Simulation summary

K₂ScSbTe₄ (space group P2/m) by hybrid DFT (HSE06) -> theoretical widest gap near the Fermi level 1.642 eV, theoretical gap between filled and empty levels 1.642 eV
Mg₂C₃ (space group C2/m), lead dopant on a magnesium site (Pb(Mg)), 6.25% Pb-doped by HSE12 -> theoretical widest gap near the Fermi level 2.026 eV, theoretical gap between filled and empty levels 2.026 eV